DFT results

- tetragonal RhCo(101) slab [P4/mmm, tetragonal], 10.5 Å film: r2SCAN meta-GGA surface energy 2.1 J/m^2
- trigonal Sc3Ir2Ga3 [P31m, trigonal], La incorporated on the Sc sublattice (La_{Sc}), 1 in 9: vdW-DF-C09 (remark: doubtful: it includes the strain energy of another functional's geometry) substitution energy E_sub 0.7 eV
- tetragonal YAg8(110) slab [I4/mmm, tetragonal], 12.4 Å film: HSE06 hybrid DFT calculated Eg 0.0 eV
- SnGe3Si [Cm], In substituting for Ge (site 1 of 6), 1 in 18: SevenNet-l3i5 (machine-learned potential) substitution energy E_sub 0.5 eV
- tetragonal Cd3SnSe4(100) slab [I-42m, tetragonal], 9.4 Å film: r²SCAN+D3(BJ) electron affinity (EA) 5.2 eV
- tetragonal Ga2GeTe [I-42d, tetragonal]: GLLB-SC hole eff. mass (directional harmonic avg.) 0.084 m_e
- tetragonal LaZnAl2Si [I4mm, tetragonal], neutral vacant La site (Va_{La}), 25-atom cell, from the pure elements: DFT (PBEsol) defect formation energy 3.5 eV
- tetragonal RbLiWO4(100) slab [I-4, tetragonal], 14.4 Å film: r2SCAN meta-GGA electron affinity (EA) 2.2 eV
- YMn2Ga4 [I4/mmm], (101) surface, 12.1 Å film: HSEsol WF 4.5 eV
- Mg4Pt5Sn6 [Cm]: HSE03 electronic DOS in a window of about ±0.4 eV centered on the Fermi energy 0.353 states/eV per atom
- tetragonal Mg2GaHg5Te8 [I-42m, tetragonal], far pair: DFT (PBEsol) (remark: doubtful) total magnetic moment per cell 0.500 μB, maximum spin magnetic moment on a single atom 0.097 μB, pair interaction energy (negative = attractive) 0.617 eV
- LaPd6Bi [P4/mmm]: r²SCAN+SOC electronic DOS in a window of about ±0.4 eV centered on the Fermi energy 0.353 states/eV per atom
- triclinic RbCdGeAs2(110) slab [P-1, triclinic], 12.5 Å film: r2SCAN meta-GGA E_vac − E_VBM 3.8 eV
- cubic TiCo2Si(110) slab [Fm-3m, cubic], 4.0 Å film: r2SCAN meta-GGA WF 4.2 eV
- monoclinic Y2ScZr3N6(010) slab [C2/m, monoclinic], 9.8 Å film: r²SCAN+SOC electronic DOS in a window of about ±0.2 eV centered on the Fermi energy 0.450 states/eV per atom
- CaPd2NiGa4 [R-3m], (10-10) surface, 4.8 Å film: HISS WF 4.1 eV
- orthorhombic GdCuO3 [Pnma, orthorhombic]: MACE-MPA-0 (machine-learned potential) Voigt–Reuss–Hill shear modulus 49.39 GPa, polycrystalline Young's modulus (Hill) 128.1 GPa, Poisson's ratio from the Hill-averaged bulk and shear moduli 0.296, polycrystalline P-wave velocity 4.828 km/s, polycrystalline transverse sound velocity 2.597 km/s, Debye temperature from elastic constants 375.1 K
- tetragonal NbRhAu(110) slab [I4mm, tetragonal], 4.7 Å film: DFT-LDA WF 5.1 eV
- orthorhombic MgVO3 [Cmcm, orthorhombic], Fe incorporated on the vanadium sublattice (Fe_{V}), 1 in 8: r²SCAN+rVV10 total magnetic moment per cell 11 μB, maximum spin magnetic moment on a single atom 3.696 μB
- monoclinic ordered PtNiGe1.25Si0.75 [Cm, monoclinic]: DFT (PBEsol) electronic DOS in a window of about ±0.4 eV centered on the Fermi energy 0.316 states/eV per atom
- Hf4SiP [P4/mcc], (101) surface, 6.0 Å film: PET-OMAD-S (machine-learned potential) surface energy 2.1 J/m^2
- LuZnSn2, (100)-oriented slab, about 8 Å thick, with Y for the outermost Lu: DFT-LDA WF 4.0 eV
- tetragonal Ni8AgCu3Sn4 [P4/mmm, tetragonal], Ga incorporated on the Sn sublattice (Ga_{Sn}) (next to 4 Ag, 2 Cu and 8 Ni), 1 in 8: SOGGA electronic DOS in a window of about ±0.4 eV centered on the Fermi energy 0.582 states/eV per atom
- cubic BeHg3Te4 [P-43m, cubic], neutral vacant Hg site (Va_{Hg}), 32-atom cell, from the pure elements: MS1 (remark: doubtful: it includes the strain energy of another functional's geometry) defect formation energy 1.5 eV